DFT results

Formula	Symmetry	Case	Theory	Remark	Result
monoclinic calcium bismuth oxide (Ca2Bi2O7)	C2/m	-	vdW-DF-cx	doubtful	directionally averaged hole effective mass (harmonic mean) 2.932 m_0
BaK2GeSSe3	P1	on the lattice of BaAg2GeSSe3	r2SCAN	-	directionally averaged hole effective mass (harmonic mean) 1.004 m_0
monoclinic C10H10O2S2	C2/c	+0.75% biaxial strain in the (010) plane	r2SCAN+D3(BJ)	doubtful	directionally averaged hole effective mass (harmonic mean) 3.482 m_0
monoclinic Cs2H2Te	C2/c	-	MS-PBEl	doubtful	directionally averaged hole effective mass (harmonic mean) 2.858 m_0
monoclinic RhTeBr	C2/m	-	TPSS	-	directionally averaged hole effective mass (harmonic mean) 0.933 m_0
trigonal BeZn2Se2Te	P3m1	+2.25% biaxial strain in the (10-10) plane, other dimensions held	TM	-	directionally averaged hole effective mass (harmonic mean) 0.326 m_0
cubic lanthanum zirconium oxide (La2Zr2O7)	Fd-3m	+1% biaxial strain in the (001) plane	SCAN	-	directionally averaged hole effective mass (harmonic mean) 0.830 m_0
triclinic ordered AlSe0.25S0.75	P1	on the lattice of Ga4SeS3	rev-vdW-DF2	-	directionally averaged hole effective mass (harmonic mean) 0.490 m_0
tetragonal cesium indium chloride (Cs2InCl5)	P4/mmm	-0.5% uniaxial strain along [100]	HSE06	doubtful	directionally averaged hole effective mass (harmonic mean) 1.871 m_0
triclinic ordered Hf0.125Ti0.875O2	P1	-	GFN1-xTB (tight binding)	-	directionally averaged hole effective mass (harmonic mean) 2.699 m_0
ZnWO4	P2/c	-1% biaxial strain in the (010) plane	GAM	doubtful	directionally averaged hole effective mass (harmonic mean) 1.500 m_0
monoclinic cesium lead zinc sulfide (Cs2PbZn2S4)	C2/m	+1.6% biaxial strain in the (001) plane	PBEsol	-	directionally averaged hole effective mass (harmonic mean) 1.161 m_0; median of the optical transition energies 4.989 eV; elastic strain energy 2.477 meV per atom; average in-plane stress (tensile positive) 0.987 GPa
trigonal SrRhO6Br	P312	-	LDA	-	directionally averaged hole effective mass (harmonic mean) 1.651 m_0
orthorhombic ordered Cs0.75Na0.25S	Immm	-	AM05	-	directionally averaged hole effective mass (harmonic mean) 1.282 m_0
monoclinic Na2ScAsSe2S2	P2/m	on the lattice of Na2ScSbSe2S2	optPBE-vdW	-	directionally averaged hole effective mass (harmonic mean) 0.427 m_0
trigonal HfSn2S2Se4	P3m1	-	LAK	-	directionally averaged hole effective mass (harmonic mean) 0.633 m_0
tetragonal SrCuSeF	P4/nmm	+1.5% biaxial strain in the (001) plane, other dimensions held	PBEsol	doubtful	directionally averaged hole effective mass (harmonic mean) 0.617 m_0
monoclinic C12H9NOS2	P21/c	-	PBEsol+D3(BJ)	-	directionally averaged hole effective mass (harmonic mean) 1.936 m_0
CsRbBi2O5	P1	-	r2SCAN	doubtful	directionally averaged hole effective mass (harmonic mean) 1.245 m_0
trigonal Sn3Br4I2	P-3m1	+2% biaxial strain in the (0001) plane, other dimensions held	LDA	-	directionally averaged hole effective mass (harmonic mean) 1.151 m_0
orthorhombic SiH3Cl	Cmc21	-	rVV10	doubtful	directionally averaged hole effective mass (harmonic mean) 1.501 m_0
SiF4	C2/c	-	r2SCAN+D3(BJ)	doubtful	directionally averaged hole effective mass (harmonic mean) 6.817 m_0
tetragonal CsTlMnCl4Br2	I-4m2	-	r2SCAN	doubtful	directionally averaged hole effective mass (harmonic mean) 1.414 m_0
tetragonal Ag2InAsTe4	I-4	-	MS2	-	directionally averaged hole effective mass (harmonic mean) 0.688 m_0